formula	case	functional	calculated band gap [eV]
HfSnS4	nanosheet	r2SCAN	0.67